{"compound": "Ca6SO2Cl6", "space_group": "P-31m", "method": "HSE06+D3(BJ)", "electron band mass [m0]": 0.76}